Simulation summary

crystal & symmetry & case & method & remark & result \\
\hline
scandium silicide (Sc$_5$Si$_3$) & P6$_3$/mcm, hexagonal & substitutional bismuth on the scandium site (8-fold site), 3.33% Bi doping & HSE12s & - & mean density of states in a window of roughly ±0.4 eV centred on E$_F$ 0.469 states/eV per atom \\
hafnium tungsten ruthenium oxide (HfW$_2$RuO$_8$) & Cmm2, orthorhombic & (010)-oriented surface, 10.3 Å thick film & HSE & doubtful: it includes the strain energy of another functional's geometry & E$_{surf}$ 1.0 J/m^2 \\
ordered MoVS$_{2.5}$Se$_{1.5}$ & Pm, monoclinic & substitutional antimony on the vanadium site (next to 1 S and 5 Se), 1-in-4 replacement & DFT-LDA & doubtful: it includes the strain energy of another functional's geometry & substitution energy E$_{sub}$ 4.9 eV \\
Sc-Hf-Ru-Co compound ScHfRuCo & F-43m, cubic & (110)-oriented surface, 8.9 Å thick film & GGA-PBEsol & - & work function 4.3 eV \\
Ga$_2$SiTe & I-42d, tetragonal & - & vdW-DF-C09 & - & reciprocal of the direction-averaged inverse hole effective mass 0.125 m0 \\
MnGeSe$_4$ & P2/m, monoclinic & nanosheet, 2 layers thick & PBEsol+DMFT & - & maximum dynamically screened moment of a d shell in the paramagnetic state 2.982 Bohr magnetons; largest instantaneous d-shell moment m$_{inst}$ 3.248 Bohr magnetons \\
indium gallium arsenide (In$_6$GaAs$_7$) & Cm, monoclinic & substitutional selenium on the arsenic site (site 3 of 7), 1-in-21 replacement & HSE & - & calculated gap between the highest occupied and lowest unoccupied levels 0.000 eV \\
La3YIn4 & P4/mmm & Ag substituting for In (8-fold site), 1 in 16 & r²SCAN+SOC & - & mean density of states in a window of roughly ±0.4 eV centred on E$_F$ 0.659 states/eV per atom \\